Relaxed structures from a DFT study of CH2CCH(CH2)O adsorbed on Ir(100)

They can include metastable forms and reference structures, such as a clean host or a free molecule. Learned potentials proposed many of the starting structures, and made any amorphous part.

A slab (C4H5Ir80O), relaxed in rev-vdW-DF2 with the first 48 atoms held:
90
Lattice="10.9144 0 0 0 10.9144 0 0 0 25" pbc="T T F"
Ir 0 0 6
Ir 2.729 0 6
Ir 5.457 0 6
Ir 8.186 0 6
Ir 0 2.729 6
Ir 2.729 2.729 6
Ir 5.457 2.729 6
Ir 8.186 2.729 6
Ir 0 5.457 6
Ir 2.729 5.457 6
Ir 5.457 5.457 6
Ir 8.186 5.457 6
Ir 0 8.186 6
Ir 2.729 8.186 6
Ir 5.457 8.186 6
Ir 8.186 8.186 6
Ir 1.364 1.364 7.929
Ir 4.093 1.364 7.929
Ir 6.822 1.364 7.929
Ir 9.55 1.364 7.929
Ir 1.364 4.093 7.929
Ir 4.093 4.093 7.929
Ir 6.822 4.093 7.929
Ir 9.55 4.093 7.929
Ir 1.364 6.822 7.929
Ir 4.093 6.822 7.929
Ir 6.822 6.822 7.929
Ir 9.55 6.822 7.929
Ir 1.364 9.55 7.929
Ir 4.093 9.55 7.929
Ir 6.822 9.55 7.929
Ir 9.55 9.55 7.929
Ir 0 0 9.859
Ir 2.729 0 9.859
Ir 5.457 0 9.859
Ir 8.186 0 9.859
Ir 0 2.729 9.859
Ir 2.729 2.729 9.859
Ir 5.457 2.729 9.859
Ir 8.186 2.729 9.859
Ir 0 5.457 9.859
Ir 2.729 5.457 9.859
Ir 5.457 5.457 9.859
Ir 8.186 5.457 9.859
Ir 0 8.186 9.859
Ir 2.729 8.186 9.859
Ir 5.457 8.186 9.859
Ir 8.186 8.186 9.859
Ir 1.364 1.362 11.806
Ir 4.094 1.366 11.816
Ir 9.548 1.369 11.823
Ir 1.362 4.103 11.815
Ir 4.099 4.101 11.837
Ir 6.818 4.097 11.849
Ir 9.53 4.082 11.844
Ir 1.359 6.823 11.813
Ir 4.089 6.82 11.811
Ir 6.819 6.823 11.826
Ir 9.547 6.816 11.816
Ir 1.363 9.548 11.806
Ir 4.087 9.549 11.807
Ir 6.819 9.556 11.805
Ir 9.559 9.551 11.8
Ir 6.831 1.391 11.861
Ir 0.031 2.724 13.631
Ir 2.715 2.725 13.632
Ir 2.712 5.465 13.64
Ir 10.903 5.461 13.641
Ir 0.001 8.19 13.634
Ir 2.718 8.191 13.634
Ir 5.441 8.22 13.626
Ir 8.198 8.199 13.627
Ir 0.005 10.909 13.634
Ir 2.726 10.912 13.634
Ir 5.453 10.906 13.631
Ir 8.194 10.879 13.631
Ir 5.414 2.717 13.7
Ir 8.228 2.696 13.714
Ir 5.406 5.478 13.749
Ir 8.201 5.493 13.733
C 6.953 5.132 15.301
O 8.071 2.963 15.633
C 5.68 2.986 15.771
C 5.994 6.084 15.766
H 6.266 7.148 15.81
C 6.98 3.765 16.017
H 5.769 1.984 16.221
H 4.81 3.502 16.203
H 5.272 5.782 16.536
H 7.114 3.954 17.105

A slab (C4H5Ir80O), relaxed in rev-vdW-DF2 with the first 48 atoms held:
90
Lattice="10.9144 0 0 0 10.9144 0 0 0 25" pbc="T T F"
Ir 0 0 6
Ir 2.729 0 6
Ir 5.457 0 6
Ir 8.186 0 6
Ir 0 2.729 6
Ir 2.729 2.729 6
Ir 5.457 2.729 6
Ir 8.186 2.729 6
Ir 0 5.457 6
Ir 2.729 5.457 6
Ir 5.457 5.457 6
Ir 8.186 5.457 6
Ir 0 8.186 6
Ir 2.729 8.186 6
Ir 5.457 8.186 6
Ir 8.186 8.186 6
Ir 1.364 1.364 7.929
Ir 4.093 1.364 7.929
Ir 6.822 1.364 7.929
Ir 9.55 1.364 7.929
Ir 1.364 4.093 7.929
Ir 4.093 4.093 7.929
Ir 6.822 4.093 7.929
Ir 9.55 4.093 7.929
Ir 1.364 6.822 7.929
Ir 4.093 6.822 7.929
Ir 6.822 6.822 7.929
Ir 9.55 6.822 7.929
Ir 1.364 9.55 7.929
Ir 4.093 9.55 7.929
Ir 6.822 9.55 7.929
Ir 9.55 9.55 7.929
Ir 0 0 9.859
Ir 2.729 0 9.859
Ir 5.457 0 9.859
Ir 8.186 0 9.859
Ir 0 2.729 9.859
Ir 2.729 2.729 9.859
Ir 5.457 2.729 9.859
Ir 8.186 2.729 9.859
Ir 0 5.457 9.859
Ir 2.729 5.457 9.859
Ir 5.457 5.457 9.859
Ir 8.186 5.457 9.859
Ir 0 8.186 9.859
Ir 2.729 8.186 9.859
Ir 5.457 8.186 9.859
Ir 8.186 8.186 9.859
Ir 1.351 1.352 11.792
Ir 4.101 1.366 11.847
Ir 6.811 1.377 11.824
Ir 9.538 1.357 11.801
Ir 1.379 4.091 11.837
Ir 4.101 4.084 11.833
Ir 6.821 4.086 11.834
Ir 9.554 4.088 11.81
Ir 1.375 6.815 11.824
Ir 4.095 6.799 11.839
Ir 6.821 6.808 11.81
Ir 9.559 6.822 11.803
Ir 6.829 9.55 11.799
Ir 9.551 9.545 11.806
Ir 1.374 9.555 11.823
Ir 4.093 9.55 11.815
Ir 8.195 2.722 13.631
Ir 10.888 2.718 13.621
Ir 8.217 5.467 13.623
Ir 10.908 5.458 13.641
Ir 2.726 8.18 13.644
Ir 5.469 8.202 13.626
Ir 8.192 8.184 13.631
Ir 10.913 8.182 13.633
Ir 5.492 10.879 13.625
Ir 8.193 10.907 13.631
Ir 10.891 10.908 13.63
Ir 2.616 2.726 13.699
Ir 2.746 5.441 13.723
Ir 5.488 5.568 13.692
Ir 2.697 10.854 13.678
Ir 5.512 2.621 13.869
C 4.01 2.621 15.245
O 5.559 4.26 15.268
H 3.41 0.543 15.54
C 3.042 1.614 15.547
C 3.237 5.016 15.76
C 4.287 3.93 15.942
H 3.584 5.952 16.226
H 2.283 1.772 16.32
H 2.304 4.707 16.259
H 4.546 3.795 17.011

A slab (C4H5Ir80O), relaxed in rev-vdW-DF2 with the first 48 atoms held:
90
Lattice="10.9144 0 0 0 10.9144 0 0 0 25" pbc="T T F"
Ir 0 0 6
Ir 2.729 0 6
Ir 5.457 0 6
Ir 8.186 0 6
Ir 0 2.729 6
Ir 2.729 2.729 6
Ir 5.457 2.729 6
Ir 8.186 2.729 6
Ir 0 5.457 6
Ir 2.729 5.457 6
Ir 5.457 5.457 6
Ir 8.186 5.457 6
Ir 0 8.186 6
Ir 2.729 8.186 6
Ir 5.457 8.186 6
Ir 8.186 8.186 6
Ir 1.364 1.364 7.929
Ir 4.093 1.364 7.929
Ir 6.822 1.364 7.929
Ir 9.55 1.364 7.929
Ir 1.364 4.093 7.929
Ir 4.093 4.093 7.929
Ir 6.822 4.093 7.929
Ir 9.55 4.093 7.929
Ir 1.364 6.822 7.929
Ir 4.093 6.822 7.929
Ir 6.822 6.822 7.929
Ir 9.55 6.822 7.929
Ir 1.364 9.55 7.929
Ir 4.093 9.55 7.929
Ir 6.822 9.55 7.929
Ir 9.55 9.55 7.929
Ir 0 0 9.859
Ir 2.729 0 9.859
Ir 5.457 0 9.859
Ir 8.186 0 9.859
Ir 0 2.729 9.859
Ir 2.729 2.729 9.859
Ir 5.457 2.729 9.859
Ir 8.186 2.729 9.859
Ir 0 5.457 9.859
Ir 2.729 5.457 9.859
Ir 5.457 5.457 9.859
Ir 8.186 5.457 9.859
Ir 0 8.186 9.859
Ir 2.729 8.186 9.859
Ir 5.457 8.186 9.859
Ir 8.186 8.186 9.859
Ir 1.383 1.355 11.825
Ir 4.093 1.366 11.827
Ir 6.809 1.36 11.823
Ir 9.554 1.37 11.803
Ir 1.358 4.097 11.808
Ir 4.093 4.09 11.812
Ir 6.827 4.087 11.809
Ir 9.55 4.1 11.816
Ir 1.357 6.831 11.834
Ir 4.064 6.812 11.812
Ir 6.844 6.812 11.8
Ir 9.547 6.831 11.841
Ir 9.552 9.539 11.832
Ir 4.087 9.558 11.809
Ir 6.831 9.571 11.817
Ir 1.383 9.549 11.851
Ir 8.23 0.037 13.622
Ir 10.908 0.009 13.634
Ir 0.001 2.732 13.637
Ir 2.725 2.749 13.631
Ir 5.462 2.733 13.633
Ir 8.192 2.74 13.635
Ir 2.729 5.448 13.639
Ir 0 5.457 13.64
Ir 5.46 5.45 13.618
Ir 8.181 5.454 13.645
Ir 5.467 8.136 13.575
Ir 2.655 0.014 13.714
Ir 2.762 8.189 13.722
Ir 8.148 8.218 13.742
Ir 10.91 8.184 13.667
Ir 5.583 0.013 13.831
C 5.762 9.323 15.177
O 4.063 10.884 15.268
C 7.107 8.851 15.611
C 3.341 8.579 15.752
C 4.45 9.61 15.919
H 7.755 9.628 16.054
H 3.655 7.621 16.195
H 7.067 7.968 16.27
H 2.435 8.927 16.273
H 4.606 9.863 16.986

A slab (C4H5Ir80O), relaxed in rev-vdW-DF2 with the first 48 atoms held:
90
Lattice="10.9144 0 0 0 10.9144 0 0 0 25" pbc="T T F"
Ir 0 0 6
Ir 2.729 0 6
Ir 5.457 0 6
Ir 8.186 0 6
Ir 0 2.729 6
Ir 2.729 2.729 6
Ir 5.457 2.729 6
Ir 8.186 2.729 6
Ir 0 5.457 6
Ir 2.729 5.457 6
Ir 5.457 5.457 6
Ir 8.186 5.457 6
Ir 0 8.186 6
Ir 2.729 8.186 6
Ir 5.457 8.186 6
Ir 8.186 8.186 6
Ir 1.364 1.364 7.929
Ir 4.093 1.364 7.929
Ir 6.822 1.364 7.929
Ir 9.55 1.364 7.929
Ir 1.364 4.093 7.929
Ir 4.093 4.093 7.929
Ir 6.822 4.093 7.929
Ir 9.55 4.093 7.929
Ir 1.364 6.822 7.929
Ir 4.093 6.822 7.929
Ir 6.822 6.822 7.929
Ir 9.55 6.822 7.929
Ir 1.364 9.55 7.929
Ir 4.093 9.55 7.929
Ir 6.822 9.55 7.929
Ir 9.55 9.55 7.929
Ir 0 0 9.859
Ir 2.729 0 9.859
Ir 5.457 0 9.859
Ir 8.186 0 9.859
Ir 0 2.729 9.859
Ir 2.729 2.729 9.859
Ir 5.457 2.729 9.859
Ir 8.186 2.729 9.859
Ir 0 5.457 9.859
Ir 2.729 5.457 9.859
Ir 5.457 5.457 9.859
Ir 8.186 5.457 9.859
Ir 0 8.186 9.859
Ir 2.729 8.186 9.859
Ir 5.457 8.186 9.859
Ir 8.186 8.186 9.859
Ir 1.367 1.364 11.803
Ir 4.096 1.373 11.818
Ir 6.823 1.389 11.834
Ir 9.546 1.38 11.812
Ir 1.37 4.1 11.813
Ir 4.107 4.091 11.834
Ir 6.823 4.106 11.841
Ir 9.543 4.11 11.85
Ir 1.368 6.829 11.803
Ir 4.093 6.824 11.8
Ir 6.831 6.822 11.849
Ir 9.546 6.81 11.828
Ir 9.55 9.538 11.81
Ir 1.361 9.554 11.806
Ir 4.088 9.56 11.799
Ir 6.819 9.554 11.806
Ir 0.006 0.001 13.633
Ir 2.728 0.003 13.63
Ir 0.031 2.717 13.63
Ir 2.721 2.726 13.635
Ir 0.039 5.463 13.635
Ir 2.733 5.466 13.63
Ir 0.022 8.194 13.637
Ir 2.723 8.196 13.628
Ir 5.416 8.223 13.616
Ir 5.449 10.909 13.632
Ir 8.191 10.904 13.623
Ir 8.206 2.615 13.702
Ir 5.458 2.733 13.704
Ir 5.383 5.504 13.722
Ir 8.214 8.246 13.652
Ir 8.293 5.518 13.854
O 8.222 3.846 15.33
C 6.63 5.499 15.287
H 7.165 7.598 15.598
C 5.894 3.075 15.744
C 7.529 6.554 15.667
C 6.928 4.154 15.958
H 6.235 2.128 16.189
H 4.952 3.375 16.232
H 8.235 6.393 16.491
H 7.142 4.281 17.038

A slab (C4H5Ir80O), relaxed in rev-vdW-DF2 with the first 48 atoms held:
90
Lattice="10.9144 0 0 0 10.9144 0 0 0 25" pbc="T T F"
Ir 0 0 6
Ir 2.729 0 6
Ir 5.457 0 6
Ir 8.186 0 6
Ir 0 2.729 6
Ir 2.729 2.729 6
Ir 5.457 2.729 6
Ir 8.186 2.729 6
Ir 0 5.457 6
Ir 2.729 5.457 6
Ir 5.457 5.457 6
Ir 8.186 5.457 6
Ir 0 8.186 6
Ir 2.729 8.186 6
Ir 5.457 8.186 6
Ir 8.186 8.186 6
Ir 1.364 1.364 7.929
Ir 4.093 1.364 7.929
Ir 6.822 1.364 7.929
Ir 9.55 1.364 7.929
Ir 1.364 4.093 7.929
Ir 4.093 4.093 7.929
Ir 6.822 4.093 7.929
Ir 9.55 4.093 7.929
Ir 1.364 6.822 7.929
Ir 4.093 6.822 7.929
Ir 6.822 6.822 7.929
Ir 9.55 6.822 7.929
Ir 1.364 9.55 7.929
Ir 4.093 9.55 7.929
Ir 6.822 9.55 7.929
Ir 9.55 9.55 7.929
Ir 0 0 9.859
Ir 2.729 0 9.859
Ir 5.457 0 9.859
Ir 8.186 0 9.859
Ir 0 2.729 9.859
Ir 2.729 2.729 9.859
Ir 5.457 2.729 9.859
Ir 8.186 2.729 9.859
Ir 0 5.457 9.859
Ir 2.729 5.457 9.859
Ir 5.457 5.457 9.859
Ir 8.186 5.457 9.859
Ir 0 8.186 9.859
Ir 2.729 8.186 9.859
Ir 5.457 8.186 9.859
Ir 8.186 8.186 9.859
Ir 4.096 1.362 11.818
Ir 6.822 1.361 11.812
Ir 9.548 1.363 11.819
Ir 1.364 4.09 11.835
Ir 4.08 4.099 11.836
Ir 6.823 4.094 11.808
Ir 9.564 4.098 11.835
Ir 1.365 6.824 11.824
Ir 4.083 6.812 11.83
Ir 6.822 6.829 11.805
Ir 9.561 6.812 11.829
Ir 4.098 9.549 11.81
Ir 6.822 9.547 11.812
Ir 9.544 9.548 11.808
Ir 1.364 9.556 11.813
Ir 1.364 1.374 11.851
Ir 5.475 2.725 13.632
Ir 8.171 2.724 13.631
Ir 5.478 5.462 13.636
Ir 8.167 5.461 13.636
Ir 2.732 8.201 13.633
Ir 5.461 8.188 13.638
Ir 8.183 8.188 13.638
Ir 10.912 8.202 13.633
Ir 2.733 10.899 13.638
Ir 5.461 10.91 13.635
Ir 8.184 10.91 13.636
Ir 10.908 10.899 13.636
Ir 2.753 2.719 13.693
Ir 10.889 2.723 13.691
Ir 2.789 5.475 13.709
Ir 10.852 5.47 13.703
O 1.357 5.241 15.236
C 0.134 3.162 15.749
C 2.616 3.187 15.671
C 1.384 3.985 16.009
H 10.146 3.687 16.097
H 0.213 2.195 16.27
H 4.335 2.156 16.418
C 3.47 2.789 16.628
H 1.42 4.323 17.065
H 3.314 3.09 17.671
